Computed values

crystal & case & method & remark & surface density of contacts between the film's Pb and the electrode's Au [per nm²] & closest Pb(film)···Au(electrode) contact [Å] & interatomic distance averaged over Pb(film)···Au(electrode) contacts [Å] \\
\hline
tetragonal PbZr$_{0.5}$Ti$_{0.5}$O$_3$(001) thin film (space group P4mm) with gold (001) top and bottom electrodes shorted together & 17 cation planes thick, ending in PbO, ordered alloy, fcc Au strained to fit the film, abrupt single-domain model, at the interface that the polarization points toward & r²SCAN+rVV10 & not checked against measurements & 6.3 & 2.72 & 2.72 \\